r2SCAN+rVV10 gives a 3-atom Ir cluster on TiN(111), with a full layer of O in the places of the next N, and H on one O in three (lowest heaped or upright form) (remark: an idealized termination) a shortest Ir-Ir distance in the cluster of 2.35 Å, a d_min to surface O of 2.04 Å, a net atomic charge summed over the cluster, Bader method of 0.16 e, a Hirshfeld-partitioned net spin moment on the supported cluster of 5.1 Bohr magnetons and a cluster–substrate binding energy excluding the relaxation of the detached cluster (positive = bound) of 3.32 eV.
r2SCAN+rVV10 gives a 3-atom Ir cluster on α-cristobalite SiO2(101) with 4.9 single silanols per nm² (lowest heaped or upright form) a shortest Ir-Ir distance in the cluster of 2.35 Å, a d_min to surface O of 2.18 Å, a net atomic charge summed over the cluster, Bader method of 0.02 e, a Hirshfeld-partitioned net spin moment on the supported cluster of 3.0 Bohr magnetons and a cluster–substrate binding energy excluding the relaxation of the detached cluster (positive = bound) of 2.34 eV.